DFT results

* 2H-aluminum nitride, Sb substitutional on N, charge +2, spin 1, about Cs symmetry, nucleus: Al with 4 N at 1.87 to 2.04 Å, 1 Sb at 2.56 Å and 3 Al at 2.57 to 2.58 Å, 2.56 Å from the atom with the most spin: HSE06 hybrid DFT quadrupole coupling eQVzz/h of ²⁷Al 11.1 MHz, field-gradient asymmetry η 0.17, net spin on the atom (in its Voronoi cell) 0.062 electrons, net s spin on the atom (in its PAW sphere) -0.004 electrons, net p spin on the atom (in its PAW sphere) 0.007 electrons, net d spin on the atom (in its PAW sphere) 0.015 electrons
* α-Al2O3 (R-3c), Co on Al's site, charge -1, spin 3/2, about C3 symmetry, nucleus: Al with 6 O at 1.81 to 1.99 Å, 3.18 Å from the atom with the most spin, mean of 3 alike: HSE06 hybrid DFT quadrupole coupling eQVzz/h of ²⁷Al -3.95 MHz, field-gradient asymmetry η 0.70, net spin on the atom (in its Voronoi cell) 0.001 electrons